monoclinic TiCoInS3 (space group P21/m), point defect Pt_Ti, substitution level 1/6; GGA-PBEsol; mean density of states in a window of roughly ±0.4 eV centred on E_F: 0.570 states/eV per atom; electron spin polarization in an energy window around E_F: -2.59 %; total spin moment per cell: 1.447 μB; maximum spin magnetic moment on a single atom: 0.692 μB
Ir2Pt (space group I4/mmm), (100) surface, 9.6 Å film; r²SCAN; E_vac − E_F: 5.01 eV
orthorhombic CoFePI (space group Pmm2), two-dimensional crystal, 3 ML; GGA-PBEsol; mean density of states in a window of roughly ±0.2 eV centred on E_F: 0.626 states/eV per atom
MgNi (space group P63/mmc), (10-10) surface, 12.9 Å film; MGGAC; mean density of states in a window of roughly ±0.2 eV centred on E_F: 0.580 states/eV per atom
trigonal In3NiRh2Y3 (space group P31m); r2SCAN+rVV10; mean density of states in a window of roughly ±0.4 eV centred on E_F: 0.611 states/eV per atom
trigonal LaGeI (space group P-3m1), neutral point defect O_i, 24-atom cell, μ_i = μ_i(pure element); r2SCAN+D3(BJ); defect formation energy: -4.17 eV
stannite Cu2HgGeS4 (space group I-42m); SCAN (remark: doubtful: it includes the strain energy of another functional's geometry); formation enthalpy: -0.37 eV atom⁻¹
hexagonal-diamond Ge (space group P63/mmc), Be substituting for Ge, 2.78% Be; r²SCAN; theoretical highest occupied to lowest unoccupied eigenvalue gap: 0.000 eV
tetragonal InAu3Sb2 (space group I4/mmm), (1 0 0) face, thickness t = 7.9 Å; r2SCAN+D3(BJ) (remark: doubtful); mean density of states in a window of roughly ±0.2 eV centred on E_F: 0.541 states/eV per atom
orthorhombic TaLa2N3O (space group Immm), (1 0 0) face, thickness t = 5.9 Å; GGA-PBEsol; surface formation energy: 1.48 J/m^2
hexagonal Rh3La7 (space group P63mc); HSE06; theoretical highest occupied to lowest unoccupied eigenvalue gap: 0.000 eV
tetragonal MoV8 (space group I4/mmm), (1 0 1) face, thickness t = 8.5 Å; r²SCAN; mean density of states in a window of roughly ±0.2 eV centred on E_F: 1.353 states/eV per atom
monoclinic ordered In0.875Ga0.125As0.875Sb0.125 (space group Cm), neutral point defect In_As (site 5 of 5), supercell size: 32 atoms; r²SCAN; theoretical highest occupied to lowest unoccupied eigenvalue gap: 0.000 eV
hexagonal CuYSi (space group P-6m2), (11-20) face, thickness t = 4.1 Å; TM (remark: doubtful: it includes the strain energy of another functional's geometry); surface formation energy: 1.80 J/m^2
trigonal Sn4TiS5Se5 (space group P3m1), point defect Br_Se (site 3 of 5), substitution level 1/15; r²SCAN (remark: doubtful); total spin moment per cell: 0.479 μB; maximum spin magnetic moment on a single atom: 0.070 μB
tetragonal AgNiCo2 (space group I4/mmm), (1 0 0) face, thickness t = 5.4 Å; PBEsol+DMFT; largest lasting magnetic moment of any d shell in the paramagnetic regime: 1.814 μB; max. instantaneous d moment: 1.929 μB
monoclinic FeSc3Si3 (space group C2/m); AM05; mean density of states in a window of roughly ±0.4 eV centred on E_F: 0.669 states/eV per atom
hexagonal LuLaO3 (space group P63/mmc), (11-20) face, thickness t = 7.6 Å; HSE06; IP: 5.28 eV
trigonal HgLiKF6 (space group P312); r²SCAN (remark: doubtful: the average over energy may be far from the value at the Fermi level itself, and can even change the other way); mean density of states in a window of roughly ±0.4 eV centred on E_F: 0.609 states/eV per atom
cubic U3BaK4O12 (space group Im-3m), point defect Pu_U, substitution level 1/6; GGA-PBEsol; lattice parameter a: 8.770 Å; ⟨d⟩ from the doped site to its 2 NNs: 1.861 Å; volumetric strain based on volume per atom: -0.509 %
Ga3S4 (space group I41/amd), neutral Ga vacancy (4-fold site), 28-atom cell, S-rich; BEEF-vdW (remark: doubtful: it includes the strain energy of another functional's geometry); defect formation energy: -2.45 eV
ordered Cs₀.₂Rb₀.₈Br (space group Immm, no. 71), potassium atom occupying a rubidium lattice site (site 2 of 2), 1 out of 12; LDA; energy of substitution: 0.08 eV
Mg4In5Ga (space group P-1), (001) surface, 13.5 Å film; r²SCAN (remark: doubtful); mean density of states in a window of roughly ±0.2 eV centred on E_F: 0.356 states/eV per atom
tetragonal InNi2Lu2 (space group P4/mbm), (1 0 0) face, thickness t = 3.6 Å; PBEsol+DMFT; largest lasting magnetic moment of any d shell in the paramagnetic regime: 0.041 μB; max. instantaneous d moment: 0.990 μB; quasiparticle mass enhancement: 1.101
hexagonal Mn2Ge (space group P63/mmc), point defect Ag_Mn (11-fold site), 4.17% Ag doping; GGA-PBEsol; mean density of states in a window of roughly ±0.4 eV centred on E_F: 0.909 states/eV per atom; electron spin polarization in an energy window around E_F: -11.84 %; total spin moment per cell: 46.51 μB; maximum spin magnetic moment on a single atom: 2.229 μB
In2Ga3P5 (space group I-4m2), (100) surface, 5.9 Å film; HSE06; surface formation energy: 0.82 J/m^2
orthorhombic ordered In2BiSe0.5S0.5 (space group F222); HSE06; volume per atom: 27.1 A^3/atom
CdAt2 (space group P-3m1), sheet, 1 layer; GGA-PBEsol; theoretical minimum direct band gap: 1.941 eV
Sr3PtGa3Ge2 (space group P-62m); MACE-MPA-0 (machine-learned potential); bulk modulus K: 48 GPa
LaGd3Cd12 (space group P-6m2); HSE06; magnetic moment per atom: 1.39 μB/atom
BeHg4Te5, (010) film, about 9 Å thick (on the ordered crystal's own axes), with Se for the outermost Te; HSE06; electron affinity χ: 4.29 eV
stannite Cu2CdSiTe4 (space group I-42m), Pd substituting for Cd, 1 in 4; PET-OMat-S (machine-learned potential); energy of substitution: 0.59 eV